formula, case, functional, remark, result
Mn at the Σ17 [001] (530) STGB in Mo (bcc), "substitutional solute on the Mo site, 3.46 atoms nm⁻²", PBEsol, the functionals differ on the solute's moment, magnetic moment of the Mn solute 0.00 μB
pre-reaction complex of the gas-phase insertion SiH3N(CH3)2 + SiHCl → CH3N(CH3)SiH2SiH2Cl, 2S+1 = 1, ωB97X-D3(BJ), -, "entropy minus the summed entropies of the isolated reactants, all at 1 bar and 298 K -186.4 J/(mol K); internuclear distance R(N–Si) of the additional bond between the two reactant fragments 2.01 angstrom; N-Si MBO (additional reactant–reactant bond) 0.62; net charge of the first reactant fragment from Hirshfeld population analysis 0.28 e"